Simulation summary

1. PuSb3 in C2/m, no. 12: r²SCAN ΔEf -0.44 eV per atom
2. nickeline (NiAs): GGA-PBEsol compression modulus 155 GPa